First-principles data

compound & symmetry & system & functional & remark & result \\
\hline
rhombohedral BaTiO3 & R3m & Nb on Ba's site, in the growth that favours it most, with chemical potentials relative to the elements of -0.12 eV for Nb and -2.32 eV for Ba & r2SCAN with HSE06 band edges & not checked against measurements & formation energy with Fermi level at valence band top (charge +3) -6.77 eV; formation energy with Fermi level at valence band top (charge +2) -4.30 eV; formation energy with Fermi level in mid gap -0.83 eV \\
the gas-phase ligand exchange WOCl4 + Ga(CH3)3 → WO(CH3)Cl3 + Ga(CH3)2Cl & - & - & ωB97M-V//ωB97X-D3(BJ) & not checked against measurements; one step's saddle wasn't found in DFT & transition-state enthalpy at 298 K (relative to the separated reactants, singlet path, step 2 of 2) -5.3 kJ/mol \\
the transition state of the gas-phase protolysis Pt(MeCp)(CH3)2Cl + HCl → Pt(MeCp)(CH3)Cl2 + CH4 & - & singlet path, step 1 of 2 & ωB97X-D3(BJ) & - & magnitude of the imaginary frequency 545 cm-1; Pt-H distance (additional bond between the two reactants) 1.95 Å; Pt-H Mayer bond order (additional bond between the two reactants) 0.17; total Hirshfeld charge on the first reactant's atoms 0.45 e \\
LiF(100) facet & - & ligand transfer F* + SnCl4 → Cl* + SnFCl3, which hands Cl to a top Li atom (originally bonded to 5 F), 1.18 nm² cell & r2SCAN+rVV10 & this method missed its lab check on barriers; no saddle was found & activation barrier (from the adsorbed state) 1.18 eV; overall barrier (largest rise from any state to a later one, desorption included) 1.18 eV \\